DFT results

According to LAK + Landauer transport, the Zn-doped Σ3 (112)[11̄0] symmetric tilt grain boundary of fcc Ir (taking the place of iridium atoms, 1.38 solute atoms per square nanometre) (remark: the same calculation in r2SCAN missed its lab check on pure metals' clean boundaries; may not be converged) has a change in specific resistance relative to the clean grain boundary of 0.11 fΩ m², an AR of 0.713 fΩ m², a mean reflection coefficient for electrons of 58.3 % and an area-normalised Landauer conductance, G/A of 0.8174 ×10¹⁵ S/m². At the PBEsol + spin-orbit coupling + Landauer transport level, N at the [11̄0]-tilt Σ3 (112) coherent twin boundary in body-centered cubic W (interstitial site, solute coverage 1.36 atoms/nm²) (remark: the same calculation in r2SCAN missed its lab check on pure metals' clean boundaries; the functionals differ widely on the added resistance; may not be converged) shows a change in specific resistance relative to the clean grain boundary of -0.010 fΩ m², an AR of 1.18 fΩ m², a mean reflection coefficient for electrons of 48.0 % and an area-normalised Landauer conductance, G/A of 0.4063 ×10¹⁵ S/m².